{"compound": "cubic Be3Mn4Ge3O12S", "space_group": "#218", "method": "r2SCAN+U", "maximum phonon wavenumber [cm^-1]": 882, "average phonon frequency ⟨ω⟩ [cm^-1]": 425, "Debye characteristic temperature from the first moment of the phonon spectrum [K]": 815, "widest phononic band gap [cm^-1]": 83, "energy of zero-point lattice vibrations [meV/atom]": 79.0, "constant-volume specific heat (Cv, 298 K) [J g⁻¹ K⁻¹]": 0.580}
{"compound": "tetragonal Sr3CoON2", "space_group": "#123", "method": "r2SCAN meta-GGA", "maximum phonon wavenumber [cm^-1]": 798, "zone-center wavenumber νLO of the highest longitudinal mode [cm^-1]": 788, "average phonon frequency ⟨ω⟩ [cm^-1]": 245, "Debye characteristic temperature from the first moment of the phonon spectrum [K]": 469, "widest phononic band gap [cm^-1]": 252, "energy of zero-point lattice vibrations [meV/atom]": 45.5}
{"compound": "trigonal Mg2Ga2Te5", "space_group": "#164", "method": "r2SCAN+rVV10", "maximum phonon wavenumber [cm^-1]": 272, "average phonon frequency ⟨ω⟩ [cm^-1]": 133, "Debye characteristic temperature from the first moment of the phonon spectrum [K]": 256, "widest phononic band gap [cm^-1]": 12, "energy of zero-point lattice vibrations [meV/atom]": 24.8, "constant-volume specific heat (Cv, 298 K) [J g⁻¹ K⁻¹]": 0.260}
{"compound": "cubic ScF3", "method": "r2SCAN meta-GGA", "maximum phonon wavenumber [cm^-1]": 672, "zone-center wavenumber νLO of the highest longitudinal mode [cm^-1]": 672}
{"compound": "triclinic AgMnF6", "space_group": "#2", "method": "r2SCAN+U", "maximum phonon wavenumber [cm^-1]": 716, "zone-center wavenumber νLO of the highest longitudinal mode [cm^-1]": 716, "average phonon frequency ⟨ω⟩ [cm^-1]": 300, "Debye characteristic temperature from the first moment of the phonon spectrum [K]": 575, "widest phononic band gap [cm^-1]": 44, "energy of zero-point lattice vibrations [meV/atom]": 55.7}
{"compound": "trigonal Pd3P2Se6S2", "space_group": "#164", "method": "r2SCAN+rVV10", "maximum phonon wavenumber [cm^-1]": 729, "zone-center wavenumber νLO of the highest longitudinal mode [cm^-1]": 729, "average phonon frequency ⟨ω⟩ [cm^-1]": 201, "Debye characteristic temperature from the first moment of the phonon spectrum [K]": 386, "widest phononic band gap [cm^-1]": 301, "energy of zero-point lattice vibrations [meV/atom]": 37.4}
{"compound": "hexagonal KNbS2", "space_group": "#194", "method": "r2SCAN meta-GGA", "maximum phonon wavenumber [cm^-1]": 410, "zone-center wavenumber νLO of the highest longitudinal mode [cm^-1]": 410, "average phonon frequency ⟨ω⟩ [cm^-1]": 231, "Debye characteristic temperature from the first moment of the phonon spectrum [K]": 444, "widest phononic band gap [cm^-1]": 29, "energy of zero-point lattice vibrations [meV/atom]": 43.0}
{"compound": "Mg5ZnO6", "space_group": "C2/m", "method": "r2SCAN meta-GGA", "maximum phonon wavenumber [cm^-1]": 696, "zone-center wavenumber νLO of the highest longitudinal mode [cm^-1]": 696, "average phonon frequency ⟨ω⟩ [cm^-1]": 379, "Debye characteristic temperature from the first moment of the phonon spectrum [K]": 727, "widest phononic band gap [cm^-1]": 0, "energy of zero-point lattice vibrations [meV/atom]": 70.5}
{"compound": "monoclinic Sr2Ni(BO3)2", "space_group": "#12", "method": "r2SCAN+U", "maximum phonon wavenumber [cm^-1]": 1374, "zone-center wavenumber νLO of the highest longitudinal mode [cm^-1]": 1373, "average phonon frequency ⟨ω⟩ [cm^-1]": 465, "Debye characteristic temperature from the first moment of the phonon spectrum [K]": 892, "widest phononic band gap [cm^-1]": 230, "energy of zero-point lattice vibrations [meV/atom]": 86.5}
{"compound": "CdV2O6", "space_group": "C2/m", "method": "r2SCAN meta-GGA", "maximum phonon wavenumber [cm^-1]": 1036, "zone-center wavenumber νLO of the highest longitudinal mode [cm^-1]": 1036, "average phonon frequency ⟨ω⟩ [cm^-1]": 391, "Debye characteristic temperature from the first moment of the phonon spectrum [K]": 751, "widest phononic band gap [cm^-1]": 37, "energy of zero-point lattice vibrations [meV/atom]": 72.8}
{"compound": "monoclinic Ca2HfWO6", "space_group": "#14", "method": "r2SCAN+U", "maximum phonon wavenumber [cm^-1]": 797, "average phonon frequency ⟨ω⟩ [cm^-1]": 325, "Debye characteristic temperature from the first moment of the phonon spectrum [K]": 624, "widest phononic band gap [cm^-1]": 59, "energy of zero-point lattice vibrations [meV/atom]": 60.5, "constant-volume specific heat (Cv, 298 K) [J g⁻¹ K⁻¹]": 0.369}
{"compound": "tetragonal Mn3Co4Al", "space_group": "#139", "method": "r2SCAN meta-GGA", "maximum phonon wavenumber [cm^-1]": 362, "average phonon frequency ⟨ω⟩ [cm^-1]": 244, "Debye characteristic temperature from the first moment of the phonon spectrum [K]": 468, "widest phononic band gap [cm^-1]": 12, "energy of zero-point lattice vibrations [meV/atom]": 45.4, "constant-volume specific heat (Cv, 298 K) [J g⁻¹ K⁻¹]": 0.414}